r2SCAN gives RbAcTiO4 (space group P21/c) a net spin moment of 0.0 μB per atom.